DFT results

Q: What does HSE06 give for a neutral Mn-on-Ni antisite (next to 4 Fe, 4 Mn, 2 Ni and 2 Pd) in Mn2Fe4PdNi5 (P2/m) (24-atom cell)?
A: The DOS within ~0.4 eV of E_F is 0.355 states/eV per atom, the spin polarisation near the Fermi level is -37.24 %, the net spin magnetic moment per cell is 49.66 Bohr magnetons and the largest on-site spin moment is 3.915 Bohr magnetons.

Task: estimate the r2SCAN result for an Ag_Sb (q = 0) center (site 1 of 2) in AgSbTe2 (P-3m1) (periodic cell with 36 atoms).
Answer: DOS within ~0.4 eV of E_F 0.428 states/eV per atom

Q: What does vdW-DF-cx give for a Bi_V center in bcc V (1-in-32 replacement)?
A: The DOS within ~0.4 eV of E_F is 1.475 states/eV per atom.

Q: What does r2SCAN give for a Ge_Si (q = 0) center in Ir2CaSiGe (P4/nmm) (periodic cell with 30 atoms)?
A: The DOS within ~0.4 eV of E_F is 0.412 states/eV per atom.

Q: What does r2SCAN give for a Be_In center in CuAl2-type In2Ag (1-in-16 replacement)?
A: The DOS within ~0.4 eV of E_F is 0.353 states/eV per atom.

Q: What does PBEsol give for a neutral Al-on-Sc antisite in MgSc2Al9 (P4/mmm) (48-atom cell)?
A: The DOS within ~0.4 eV of E_F is 0.383 states/eV per atom.

Q: What does BEEF-vdW give for a V_Co (q = 0) center (next to 10 Co and 2 Ta) in Co8Ta (I4/mmm) (periodic cell with 27 atoms)?
A: The DOS within ~0.4 eV of E_F is 1.168 states/eV per atom, the spin polarisation near the Fermi level is -64.75 %, the net spin magnetic moment per cell is 29.97 Bohr magnetons and the largest on-site spin moment is 1.535 Bohr magnetons.

Q: What does PBEsol give for TiCuTlTe3 (P-1)?
A: The DOS within ~0.4 eV of E_F is 0.383 states/eV per atom.

Task: estimate the SCAN+rVV10 result for Cd substituting for Sn (8-fold site) in YMn6Ga2Sn4 (P6/mmm) (1 in 12).
Answer: DOS within ~0.4 eV of E_F 0.628 states/eV per atom, spin polarisation near the Fermi level -46.23 %, net spin magnetic moment per cell 45.87 Bohr magnetons and largest on-site spin moment 2.828 Bohr magnetons

Task: estimate the N12 result for Ag substituting for Rh in NbRh (P4/mmm) (1 in 16).
Answer: DOS within ~0.4 eV of E_F 0.867 states/eV per atom

Q: What does TM give for Ge4Si11C (Pm)?
A: The DOS within ~0.4 eV of E_F is 0.073 states/eV per atom.

Task: estimate the r2SCAN result for a S_Br center in MoCs2Br6 (Fm-3m) (1-in-24 replacement) (remark: doubtful: the cells may differ in a second way, such as a distortion that only some of them made, so their differences needn't come from the stated change).
Answer: DOS within ~0.4 eV of E_F 0.249 states/eV per atom

Task: estimate the TM result for a Ge_Ni (q = 0) center (next to 1 Ge, 4 Ni and 5 Si) in Ni3GeSi2 (P2_1/m) (periodic cell with 24 atoms).
Answer: DOS within ~0.4 eV of E_F 0.423 states/eV per atom

Q: What does r2SCAN give for a Co_Cu center (site 4 of 4) in Al4Cu4Mo3 (Cm) (1-in-12 replacement)?
A: The DOS within ~0.4 eV of E_F is 0.508 states/eV per atom.

Q: What does MS-B86bl give for Ga5RuY (P4/mmm)?
A: The DOS within ~0.4 eV of E_F is 0.332 states/eV per atom.

Q: What does WC give for CoPdO2 delafossite (remark: doubtful: the average over energy may be far from the value at the Fermi level itself, and can even change the other way)?
A: The DOS within ~0.4 eV of E_F is 0.353 states/eV per atom.

Q: What does PBEsol give for a V_Si (q = 0) center (next to 2 Hf, 4 Pt and 2 Si) in Pt4MoHfSi6 (Pm) (periodic cell with 24 atoms)?
A: The DOS within ~0.4 eV of E_F is 0.308 states/eV per atom.

Task: estimate the PBEsol result for a neutral Ir vacancy (site 2 of 3) in Fe13Ir3 (P4/mmm) (32-atom cell).
Answer: DOS within ~0.4 eV of E_F 0.933 states/eV per atom, spin polarisation near the Fermi level 7.93 %, net spin magnetic moment per cell 68.08 Bohr magnetons and largest on-site spin moment 2.655 Bohr magnetons

Q: What does PBEsol give for a Sc_Ca center in Ni3NbCa2As4 (C222) (1-in-6 replacement)?
A: The DOS within ~0.4 eV of E_F is 0.501 states/eV per atom.

Task: estimate the SG4 result for Zn10AuPt4 (C2/m).
Answer: DOS within ~0.4 eV of E_F 0.319 states/eV per atom

Q: What does PBEsol give for an Ag_i (q = 0) center in BiSnAg (R-3m) (periodic cell with 24 atoms)?
A: The DOS within ~0.4 eV of E_F is 0.346 states/eV per atom.

Q: What does r²SCAN+D3(BJ) give for InAg2Mg (Fm-3m)?
A: The DOS within ~0.4 eV of E_F is 0.222 states/eV per atom.

Task: estimate the r2SCAN result for a V_O (q = 0) center (next to 1 Mg, 2 Rh and 1 Zn) in Zn2Rh3MgO8 (R-3m) (periodic cell with 28 atoms).
Answer: DOS within ~0.4 eV of E_F 0.475 states/eV per atom

Task: estimate the HSE06+D3(BJ) result for an As_Se center (site 3 of 3) in W3TaS5Se3 (P1) (1-in-6 replacement).
Answer: DOS within ~0.4 eV of E_F 0.258 states/eV per atom

Task: estimate the HSE06 result for Se substituting for Te in Ti3Te (P1) (1 in 8).
Answer: DOS within ~0.4 eV of E_F 0.531 states/eV per atom

Task: estimate the r2SCAN result for a V_Ag (q = 0) center (site 5 of 6) in In4Ag15Au (P4/mmm) (periodic cell with 40 atoms).
Answer: DOS within ~0.4 eV of E_F 0.302 states/eV per atom

Task: estimate the PBEsol result for a Sn_Al center in Al2NiO4 (Fd-3m) (1-in-16 replacement).
Answer: DOS within ~0.4 eV of E_F 0.420 states/eV per atom, spin polarisation near the Fermi level -99.92 %, net spin magnetic moment per cell 15 Bohr magnetons and largest on-site spin moment 1.506 Bohr magnetons

Q: What does WC give for Ga substituting for Ge in Y2Rh3Ge (R-3m) (1 in 4)?
A: The DOS within ~0.4 eV of E_F is 0.540 states/eV per atom.

Task: estimate the r2SCAN result for MoNbSiGe3 (Amm2).
Answer: DOS within ~0.4 eV of E_F 0.298 states/eV per atom

Task: estimate the PBEsol result for a V_Mg (q = 0) center in Ag2MgCa3 (P4/mmm) (periodic cell with 24 atoms).
Answer: DOS within ~0.4 eV of E_F 0.704 states/eV per atom

Q: What does r2SCAN give for a Mn_Au center in AlAgAu2Te4 (I-42m) (1-in-8 replacement)?
A: The DOS within ~0.4 eV of E_F is 0.501 states/eV per atom, the spin polarisation near the Fermi level is 5.20 %, the net spin magnetic moment per cell is 4.197 Bohr magnetons and the largest on-site spin moment is 4.407 Bohr magnetons.

Q: What does HSE06 give for a P_N center (site 2 of 2) in TaTi2Zr3N6 (C2/m) (1-in-18 replacement)?
A: The DOS within ~0.4 eV of E_F is 0.330 states/eV per atom.